Calculated properties

Crystal, Space group, Functional, Result
K2SnSeS, P21/m, r²SCAN+rVV10, DOS effective mass md* of the conduction band 0.69 m0; CB effective density of states at 300 K 1.4e+19 per cm³; energy separation between the two lowest conduction bands 0.48 eV; mh* 1.7 m0; density of states effective mass of holes 2.1 m0; effective DOS Nv (T = 300 K) 7.4e+19 per cm³
Ba2EuAlO5, P21, r2SCAN meta-GGA, DOS effective mass md* of the conduction band 8.5 m0; CB effective density of states at 300 K 6.2e+20 per cm³; energy offset of the next same-spin conduction band 0.19 eV; opposite-spin CB edge relative to the overall CB minimum 3.05 eV; mh* 4.5 m0; density of states effective mass of holes 2.7 m0
YMnAlO5, Pbam, r²SCAN+U, DOS effective mass md* of the conduction band 3.9 m0; CB effective density of states at 300 K 1.9e+20 per cm³; energy offset of the next same-spin conduction band 0.00 eV; mh* 4.2 m0; density of states effective mass of holes 4.5 m0; effective DOS Nv (T = 300 K) 2.4e+20 per cm³
ThBrF3, Pnma, r2SCAN meta-GGA, DOS effective mass md* of the conduction band 5.4 m0; CB effective density of states at 300 K 3.2e+20 per cm³; energy separation between the two lowest conduction bands 0.00 eV; mh* 2.3 m0; density of states effective mass of holes 4.8 m0; effective DOS Nv (T = 300 K) 2.7e+20 per cm³
C11H14BrNO2, P-1, r²SCAN+rVV10, DOS effective mass md* of the conduction band 14 m0; CB effective density of states at 300 K 1.3e+21 per cm³; energy separation between the two lowest conduction bands 0.00 eV; mh* 6.6 m0; density of states effective mass of holes 6.9 m0; effective DOS Nv (T = 300 K) 4.5e+20 per cm³
C9H8BrNO2, P-1, r²SCAN+rVV10, DOS effective mass md* of the conduction band 8.2 m0; CB effective density of states at 300 K 5.9e+20 per cm³; energy separation between the two lowest conduction bands 0.12 eV; mh* 1.9 m0; density of states effective mass of holes 3.1 m0; effective DOS Nv (T = 300 K) 1.4e+20 per cm³
FrK4H5, C2/m, r²SCAN+rVV10, DOS effective mass md* of the conduction band 0.99 m0; CB effective density of states at 300 K 2.5e+19 per cm³; energy separation between the two lowest conduction bands 0.91 eV; mh* 1.7 m0; density of states effective mass of holes 2.7 m0; effective DOS Nv (T = 300 K) 1.1e+20 per cm³
BaYAuSeS2, Cmcm, r²SCAN+rVV10, DOS effective mass md* of the conduction band 1.6 m0; CB effective density of states at 300 K 4.8e+19 per cm³; energy separation between the two lowest conduction bands 0.03 eV; mh* 0.98 m0; density of states effective mass of holes 1.5 m0; effective DOS Nv (T = 300 K) 4.4e+19 per cm³
Cs3Tl3CuBr8, C2/m, r²SCAN+rVV10, DOS effective mass md* of the conduction band 8.3 m0; CB effective density of states at 300 K 6e+20 per cm³; energy offset of the next same-spin conduction band 2.77 eV; mh* 1.6 m0; density of states effective mass of holes 1.7 m0; effective DOS Nv (T = 300 K) 5.8e+19 per cm³
BaGeSe3, Cmce, r²SCAN+rVV10, DOS effective mass md* of the conduction band 0.34 m0; CB effective density of states at 300 K 5e+18 per cm³; energy separation between the two lowest conduction bands 0.36 eV; mh* 0.61 m0; density of states effective mass of holes 1.6 m0; effective DOS Nv (T = 300 K) 4.9e+19 per cm³
Rb2Tl2CdF6, C2/m, r2SCAN meta-GGA, DOS effective mass md* of the conduction band 0.56 m0; CB effective density of states at 300 K 1.1e+19 per cm³; energy separation between the two lowest conduction bands 0.54 eV; mh* 2.8 m0; density of states effective mass of holes 3.0 m0; effective DOS Nv (T = 300 K) 1.3e+20 per cm³
C24H32CdN4O14S2, P-1, r²SCAN+rVV10, DOS effective mass md* of the conduction band 11 m0; CB effective density of states at 300 K 9.4e+20 per cm³; energy separation between the two lowest conduction bands 0.07 eV; density of states effective mass of holes 19 m0; effective DOS Nv (T = 300 K) 2e+21 per cm³; energy separation ΔE to the next valence band 0.56 eV
Rb2LiCuH4, Fddd, r2SCAN meta-GGA, DOS effective mass md* of the conduction band 0.73 m0; CB effective density of states at 300 K 1.6e+19 per cm³; energy separation between the two lowest conduction bands 1.04 eV; mh* 4.1 m0; density of states effective mass of holes 6.4 m0; effective DOS Nv (T = 300 K) 4e+20 per cm³
CsLiLa2S4, Cmcm, r²SCAN+rVV10, DOS effective mass md* of the conduction band 0.88 m0; CB effective density of states at 300 K 2.1e+19 per cm³; energy separation between the two lowest conduction bands 0.00 eV; mh* 1.9 m0; density of states effective mass of holes 3.4 m0; effective DOS Nv (T = 300 K) 1.6e+20 per cm³
K2RaTa2O7, I4/mmm, r2SCAN meta-GGA, DOS effective mass md* of the conduction band 1.3 m0; CB effective density of states at 300 K 3.7e+19 per cm³; energy separation between the two lowest conduction bands 0.04 eV; mh* 2.2 m0; density of states effective mass of holes 5.0 m0; effective DOS Nv (T = 300 K) 2.8e+20 per cm³
terbium sesquiselenide (Tb2Se3), Pnma, r2SCAN meta-GGA, DOS effective mass md* of the conduction band 0.43 m0; CB effective density of states at 300 K 7.1e+18 per cm³; energy separation between the two lowest conduction bands 0.78 eV; mh* 0.64 m0; density of states effective mass of holes 0.73 m0; effective DOS Nv (T = 300 K) 1.6e+19 per cm³